Crystal  Space group  System  Theory  Remark  Result
ordered Ta0.75Nb0.25AsO  P1, no. 1  -  LDA  -  near-Fermi-level density of states (DOS, window half-width ≈ 0.4 eV) 0.401 states/eV per atom
MgCdZnSe3  P3m1  -  MACE-MPA-0 (machine-learned potential)  without LO-TO splitting  highest phonon wavenumber at q = 0 (without LO–TO splitting) 289 cm-1
Gd5In  P4/mmm, no. 123  -  SevenNet-0 (machine-learned potential)  -  elastic stiffness constant C44 7.40 GPa; isotropic Poisson ratio (VRH) 0.417; polycrystalline longitudinal sound velocity 2.445 km/s; transverse elastic wave velocity in the polycrystal 0.921 km/s; Debye temperature Θ_D from the average sound velocity 98.85 K
GaAl2P2Sb  I-4m2, no. 119  -  PET-OMat-S (machine-learned potential)  -  V/N 23.7 Å³ per atom
VZn5  Cmmm, no. 65  -  PET-OMat-S (machine-learned potential)  -  incompressibility 95 GPa
ordered Ge0.75Si0.25  P-4m2, no. 115  +1.5% [001] uniaxial strain  PBEsol  -  strain energy per atom 1.552 meV atom⁻¹; uniaxial stress (+ tensile, − compressive) 1.528 GPa
CaIrP  P-6m2, no. 187  -  r2SCAN  -  ρ 7.393 g/cc; average nearest-neighbor distance ⟨d_NN⟩ 2.571 angstrom; lattice parameter a 3.940 angstrom; cell parameter along the c axis 4.397 angstrom; ⟨d⟩ from the Ir site to its 3 NNs 2.275 angstrom
ordered W0.5Mo1.5Nb  Amm2, no. 38  -  HSE06  -  calculated band-gap energy 0.00 eV